{"formula": "corundum aluminum(III) oxide", "case": "beryllium hopping between interstitial positions, +2 charge state", "xc": "HSE06", "remark": "this method missed its lab check", "migration barrier (in all three dimensions) [eV]": 1.68}
{"formula": "LaMg9Rh3", "sg": "C2/m, No. 12", "case": "magnesium vacancy migration, path: the easiest", "xc": "r2SCAN on a learned potential's paths", "migration barrier [eV]": 0.50}
{"formula": "wurtzite beryllium monoxide", "case": "sodium hopping between interstitial positions, +1 charge state", "xc": "RPA+ on HSE06's orbitals", "remark": "this method missed its lab check", "migration barrier (within the (0 0 1) plane) [eV]": 0.66}
{"formula": "ZnO", "case": "Ga migration by the interstitial mechanism, wurtzite, charge +3", "xc": "RPA+ on HSE06's orbitals", "remark": "In r2SCAN a form with the displaced host atom further from the guest, or the host further rearranged, lies up to 0.3 eV below the lowest compact form; this method missed its lab check", "migration barrier (within the (0 0 1) plane) [eV]": 1.49}
{"formula": "monoclinic zirconium(IV) oxide", "case": "ruthenium hopping between interstitial positions, +4 charge state, unpaired electrons: 2", "xc": "r²SCAN", "remark": "this method missed its lab check", "migration barrier (along [1 0 1]) [eV]": 2.93}
{"formula": "zinc-blende cadmium(II) telluride", "case": "nitrogen hopping between interstitial positions, +1 charge state, unpaired electrons: 2", "xc": "r²SCAN", "migration barrier (in all three dimensions) [eV]": 0.92}
{"formula": "rock-salt magnesium monoxide", "case": "arsenic hopping between interstitial positions, +3 charge state", "xc": "RPA+ on HSE06's orbitals", "remark": "this method missed its lab check", "migration barrier (in all three dimensions) [eV]": 2.01}
{"formula": "zinc-blende gallium monoarsenide", "case": "lithium hopping between interstitial positions, +1 charge state", "xc": "r²SCAN", "migration barrier (in all three dimensions) [eV]": 0.52}
{"formula": "diamond-cubic germanium", "case": "sulfur hopping between interstitial positions, neutral", "xc": "r²SCAN", "migration barrier (in all three dimensions) [eV]": 1.43}
{"formula": "bixbyite diindium trioxide", "case": "lanthanum hopping between interstitial positions, +3 charge state", "xc": "r²SCAN", "remark": "this method missed its lab check", "migration barrier (in all three dimensions) [eV]": 2.27}
{"formula": "monoclinic hafnium(IV) oxide", "case": "hafnium vacancy migration, -4 charge state", "xc": "HSE06", "remark": "not checked against measurements", "migration barrier (one hop, over the shortest distance, 3.31 Å) [eV]": 2.25}
{"formula": "ordered ferroelectric hafnium zirconate", "case": "platinum hopping between interstitial positions, neutral", "xc": "HSE06", "migration barrier (along [1 0 0]) [eV]": 0.84}